Computed values

α-phase Ga$_{2}$O$_{3}$ (space group R-3c) with 4.17% of the O atoms replaced by Cl (2.6×10²¹ cm⁻³), neutral dopants in a periodic supercell, undoped r2SCAN lattice parameters, without SOC
functional: LAK on r2SCAN geometries
remark: not checked against measurements
Fermi level relative to the conduction band minimum of the undoped host at the same electron concentration with a jellium background: 1.792 eV

short-circuited W(110)/wurtzite Al$_{0.67}$Sc$_{0.33}$N(0001)/W(110) capacitor, 8 cation planes thick, ordered alloy with zigzag chains of the rarer cation, bcc W strained to fit the film, abrupt single-domain model, with 2/3 N added for each outermost cation at its top interface, polarized toward the top interface
functional: TASK on r2SCAN+rVV10 geometries
remark: not checked against measurements
out-of-plane electric field E$_{z}$ inside the film (negative if antiparallel to P): 6.8 MV/cm

amorphous indium gallium zinc oxide with an atomic ratio of In:Ga:Zn = 1:4:1, O atom (bonded to 1 In, 1 Ga and 1 Zn; 2.89 Å from the defect) at an O vacancy (charge 0; the missing O was bonded to 1 In, 1 Ga and 2 Zn; nearest metals Zn at 1.7 Å, In at 1.7 Å, Zn at 1.8 Å, Ga at 2.4 Å and Ga at 3.6 Å)
functional: r2SCAN
remark: such values missed their lab check; a learned potential made the glass
C_Q(¹⁷O): 4.19 MHz
EFG asymmetry parameter η: 0.74

clean 2×2-reconstructed AlN(0001) with aluminum adatoms, neutral P atom on N's site, cell area 1.00 nm²
functional: HSE06-D3(BJ)//r2SCAN+rVV10
remark: includes a rearrangement of the surface; its k-points omit Γ, so the gap may be too wide
calculated gap of the thin slab with its surface states (with P in the fourth atomic layer): 1.75 eV
highest occupied level of the slab (with P in the fourth atomic layer, relative to vacuum): -4.57 eV
lowest unoccupied level of the slab (with P in the fourth atomic layer, relative to vacuum): -2.82 eV
calculated E$_{g}$ of the slab (surface states included), P in the sixth atomic layer: 1.86 eV
highest occupied level of the slab (with P in the sixth atomic layer, relative to vacuum): -4.62 eV
lowest unoccupied level of the slab (with P in the sixth atomic layer, relative to vacuum): -2.76 eV

1T-hafnium disulphide, Ba at the Hf position (BaHf)
functional: r2SCAN+rVV10 with HSE06 band edges
remark: a charge may not be stable; a lower state may be missing
lowest thermodynamically stable charge state: -2 e

Si(110):H (1 H per top Si), etch step (*Si)(*SiH)2Si• + CH3F(g) → (*Si)(*SiH)2SiF + CH3(g) (the dangling bond taking F from CH3F), cell area 1.25 nm²
functional: r2SCAN+rVV10
remark: its k-points omit Γ, so the gap may be too wide
vacuum-referenced energy of the slab's lowest unoccupied state after reaction and desorption of any volatile product: -3.37 eV

amorphous indium gallium zinc oxide with an atomic ratio of In:Ga:Zn = 5:1:6, O atom (bonded to 1 In and 3 Zn; 3.88 Å from the defect) at an O vacancy holding two H (charge +2; as one H on metal and a hydroxyl; the missing O was bonded to 4 Zn; nearest metals Zn at 1.9 Å, Zn at 1.9 Å, Zn at 2.0 Å, Zn at 2.0 Å and Ga at 3.6 Å)
functional: HSE06 on r2SCAN geometries
remark: such values missed their lab check; a learned potential made the glass
C_Q(¹⁷O): -2.93 MHz

CH$_{2}$CH$_{2}$OH on Ir(111) in the presence of preadsorbed acac (3.1 ligands/nm²), 1.61 nm² cell, acac: acetylacetonate
functional: RPBE//rev-vdW-DF2
remark: the same calculation in rev-vdW-DF2 missed its lab check on clean surfaces; the layer rearranges into a lower form than its reference; the layer has a lower arrangement that the search missed; the search may have missed a lower arrangement of the layer
formation energy taking CH$_{4}$(g), H$_{2}$O(g) and H$_{2}$(g) as reference states: 3.89 eV

hydroxylated (101) face of α-cristobalite SiO$_{2}$ with 4.9 OH nm⁻² present as single silanols, band of the bend of OH bonded to Hf and Si (one mode per cell) at the reacting site before the step O-HfBr3* + NH3 → O-HfBr2(NH2)* + HBr (earlier: HfBr4 binds at O-H and loses Br as HBr), 1.6 nm² surface cell
functional: PBEsol
remark: not checked against measurements
out-of-plane IR intensity per cell: 79 km/mol

the gas-phase dissociative ionization e⁻ + NbO(OH)(OiPr)2 → Nb(OH)(OiPr)2⁺ + O + 2 e⁻
functional: PBE0-D3(BJ)//ωB97X-D3(BJ)
remark: not checked against measurements
thermochemical threshold E$_{th}$(0 K): 13.21 eV

tetragonal strontium titanium oxide (I4/mcm), Ag at the Ti position (AgTi), charge -1, spin 1, about C1 symmetry, nucleus: Ti with 6 O at 1.88 to 2.05 Å, 3.93 Å from the atom with the most spin, mean of 2 alike
functional: DD-PBE0 on HSE06 geometries
remark: not checked against measurements; some of the distortion may be the host's own
C$_{Q}$(⁴⁷Ti): -21.5 MHz

monoclinic ZrO$_{2}$(-111) hydroxylated to 4.5 bridged OH groups/nm², surface O atom (bonded to Zr, and to Zr of the adsorbate; 0.6 Å above the adsorbate-free surface's top heavy atom) beside the adsorbed product of the step O-H* + O-Zr(NMe2)3* → (O)2Zr(NMe2)2* + HNMe2 (earlier: Zr(NMe2)4 binds at O-H and loses NMe2 as HNMe2), adsorbed at an areal density of 0.75/nm²
functional: r2SCAN ΔSCF on r2SCAN+rVV10 geometries
remark: its lab check passed, but had no case like this; the product may have lower forms
E$_{B}$(O 1s) (adsorbate-free surface E$_{vac}$ = 0, calibrated to one experimental line): 533.62 eV
O 1s relative binding energy (substrate line set to zero): -1.04 eV
initial-state contribution to the substrate-referenced oxygen 1s binding-energy shift: -1.03 eV
final-state relaxation term in BE(O 1s) − BE(substrate O 1s): -0.01 eV